Simulation summary

## ordered Hf0.5Ti0.5NbSi2 [R3m, no. 160]
MACE-MPA-0 (machine-learned potential) results
Hill shear modulus: 64.07 GPa
Young's modulus (Voigt–Reuss–Hill average): 163.7 GPa
C11: 200.2 GPa
C12: 61.57 GPa
C13: 100.7 GPa
C33: 175.8 GPa

## CrAl2B6 [R-3m]
MACE-MPA-0 (machine-learned potential) results
Hill shear modulus: 109.8 GPa
Young's modulus (Voigt–Reuss–Hill average): 291.2 GPa
C11: 503.7 GPa
C12: 207.8 GPa
C13: 157.5 GPa
C33: 458.1 GPa

## LiS4VZn [I-4, no. 82], at 0.5 GPa
MACE-MPA-0+D3(BJ) (machine-learned potential) results
Hill shear modulus: 13.35 GPa
Young's modulus (Voigt–Reuss–Hill average): 35.32 GPa
C11: 45.72 GPa
C12: 21.27 GPa
C13: 29.37 GPa
C33: 51.78 GPa

## HfO6SiZn2 [R3, no. 146]
SevenNet-l3i5 (machine-learned potential) results
Hill shear modulus: 31.60 GPa
Young's modulus (Voigt–Reuss–Hill average): 87.90 GPa
C11: 286.5 GPa
C12: 139.2 GPa
C13: 58.35 GPa
C33: 183.3 GPa

## ordered In0.5Al0.5P0.5Sb0.5 [Pmm2, no. 25]
DFT-PBEsol results
Hill shear modulus: 29.39 GPa
Young's modulus (Voigt–Reuss–Hill average): 75.73 GPa

## AsCe2GaSb4 [Cmmm, no. 65]
PET-OMat-S (machine-learned potential) results
Hill shear modulus: 17.95 GPa
Young's modulus (Voigt–Reuss–Hill average): 48.84 GPa
maximum phonon frequency at Γ (simulation cell): 151.9 cm^-1
ΔE relative to the I4mm configuration: 9.147 meV/atom
ν (Hill average): 0.361
longitudinal sound velocity v_l (polycrystalline): 3.301 km/s

## CuO6Si2Sn [C2/c, no. 15]
SevenNet-0 (machine-learned potential) results
Hill shear modulus: 36.10 GPa
Young's modulus (Voigt–Reuss–Hill average): 92.69 GPa
ν (Hill average): 0.284
longitudinal sound velocity v_l (polycrystalline): 5.340 km/s
v_t (polycrystal): 2.934 km/s
elastic Debye temperature θ_D: 411.6 K

## SnZnSeTe [Pm]
PET-OMat-S (machine-learned potential) results
Hill shear modulus: 11.09 GPa
Young's modulus (Voigt–Reuss–Hill average): 27.36 GPa
ν (Hill average): 0.234
longitudinal sound velocity v_l (polycrystalline): 2.474 km/s
v_t (polycrystal): 1.458 km/s
elastic Debye temperature θ_D: 153.0 K